Calculated properties

| Compound | System | Theory | Remark | Segregation energy of Lu from the film's middle, negative if favorable [eV per Lu] |
|---|---|---|---|---|
| a free-standing (001) film of 6 cation layers cut from polar orthorhombic (Pca21) Hf0.5Zr0.5O2 | polar axis c, Hf and Zr in alternate planes, 1×2 cell, with 2 × (OH⁻ added on the positive face and H⁺ added on the negative face), doped with 2 Lu for Hf and 1 O vacancy per 53 Å² cell, dopants in the outermost cation layer at the polarization's negative face | PBEsol on r²SCAN+rVV10 geometries | the same calculation in r2SCAN+rVV10 missed its lab check; includes a rearrangement of a face with the dopants in the middle | -0.190 |
| freestanding HfO2 membrane with (001) faces and 6 cation layers, derived from the monoclinic P21/c polymorph | 2×1 cell, bare, doped with 2 Lu for Hf and 1 O vacancy per 53 Å² cell, dopants in the second cation layer | LDA on r²SCAN+rVV10 geometries | the same calculation in r2SCAN+rVV10 missed its lab check; includes a move of the O vacancy to the surface | -0.575 |